DFT results

[r2SCAN+rVV10//rev-vdW-DF2] Al(Me-amd)Cl2 surface species on Al/Rh-terminated RhAl(110), Me-amd: N,N'-dimethylacetamidinate (remark: the same calculation in rev-vdW-DF2 missed its lab check): E_ads (negative if bound) = -2.07 eV, formation energy relative to Al(s), CH4(g), NH3(g), HCl(g) and H2(g) = -0.67 eV
[CCSD(T)//ωB97X-D3(BJ)] Cl⁺ fragment ion production via e⁻ + AlCl3(CO) → AlCl2(CO) + Cl⁺ + 2e⁻ in the gas phase (remark: not checked against measurements): thermodynamic threshold (T = 0 K) = 18.06 eV
[r²SCAN] In-doped wurtzite AlN with In on 8.33% of cation sites, (0001) layer under equibiaxial strain of -3%, one Al44In4N48 special quasi-random cell, domain-wall-free polarity inversion through the h-BN-like layered structure (remark: the same calculation in r2SCAN+rVV10 missed its lab check; real films switch at far lower fields): intrinsic Ec from the steepest slope of the path (forward) = 59.8 MV/cm, intrinsic coercive field for backward switching, from the steepest slope of the energy path = 57.8 MV/cm
[rev-vdW-DF2] H2O* + O* → 2 OH* on the Ni/Si-terminated NiSi(111) surface (remark: not checked against measurements): ΔE of reaction with adsorbates at infinite separation = -0.89 eV